{"compound": "Ba₂HfZrO₆", "space_group": "Fm-3m, No. 225", "method": "r²SCAN, harmonic", "lowest optical phonon at Γ (negative if imaginary) by r2SCAN [cm⁻¹]": 43, "highest phonon at Γ without the LO shift by r2SCAN [cm⁻¹]": 808, "lowest phonon among the waves that double the cell (negative if imaginary) by r2SCAN [cm⁻¹]": 82, "most imaginary phonon (negative, or 0 if there is none) by r2SCAN [cm⁻¹]": 0, "top of the phonon spectrum by r2SCAN [cm⁻¹]": 808, "mean phonon frequency by r2SCAN [cm⁻¹]": 280}
{"compound": "Os₃P₃Te₂Se", "space_group": "P2₁/c, No. 14", "system": "element: Te", "method": "r²SCAN+rVV10, harmonic", "lowest optical phonon at Γ (negative if imaginary) by r2SCAN [cm⁻¹]": 57, "highest phonon at Γ without the LO shift by r2SCAN [cm⁻¹]": 507, "lowest phonon among the waves that double the cell (negative if imaginary) by r2SCAN [cm⁻¹]": 30, "most imaginary phonon (negative, or 0 if there is none) by r2SCAN [cm⁻¹]": 0, "top of the phonon spectrum by r2SCAN [cm⁻¹]": 508, "mean phonon frequency by r2SCAN [cm⁻¹]": 241}